With r²SCAN, we obtain for the Mo (bcc) grain boundary (Σ3, twist, (110) plane) with Sn solute (substituting on the most open Mo site, one solute atom per 0.84 nm²) (remark: this method missed its lab check) a dopant or impurity segregation energy, bulk Mo substitutional site as zero (negative if trapped) of -0.06 eV.